Crystal  System  Theory  Remark  Shortest bond from adsorbate Al to surface Ru [Å]  Shortest bond from adsorbate Al to surface Al [Å]
incoming Al atom adsorbed on Ru(0001) with 13.2 Al per nm² already on the surface  periodic surface cell of 1.59 square nanometres  rev-vdW-DF2  the surface itself rearranges; the search may have missed a lower arrangement of the layer  2.53  2.70